Na$_{3}$Sb(BO$_{3}$)(PO$_{4}$) [P2$_{1}$/m, no. 11] by r²SCAN → average net Bader charge per Na atom 0.90 e, average net Bader charge per Sb atom 2.01 e, average net Bader charge per B atom 2.39 e, average net Bader charge per P atom 3.86 e, average net Bader charge per O atom -1.56 e
La$_{2}$Sb$_{2}$O$_{7}$ [P1, no. 1] by r²SCAN → shortest Sb–O bond length 1.96 Å, shortest La–O bond length 2.29 Å
Hf$_{4}$Bi$_{2}$AsP [P$\bar{3}$m1, no. 164] by r²SCAN → interband ε$_{2}$ at 3 eV 20, interband ε$_{2}$ at 5 eV 9.8
Zr10GaSb6 [P-31m] by r²SCAN → Sb quadrupolar coupling constant C$_{Q}$ (absolute value) 103 MHz, highest pure quadrupole resonance frequency of antimony 28.2 MHz